First-principles data

## Zr<sub>6</sub>Cr<sub>3</sub>CuIr<sub>2</sub> (Cmmm)
TM results
density of states within about 0.4 eV of the Fermi level: 0.787 states/eV per atom
spin polarisation near the Fermi level: -43.61 %
largest spin moment on one atom: 1.734 μB